Compound & Symmetry & Case & Theory & Result \\
\hline
orthorhombic PbSnSSe & Pmm2, No. 25 & - & r2SCAN meta-GGA & formation enthalpy -0.55 eV per atom \\
monoclinic Al$_{5}$InN$_{4}$As$_{2}$ & Cm, No. 8 & uniaxial [001] strain of +1.2% & RPBE & calculated E$_{gap}$ 0.00 eV \\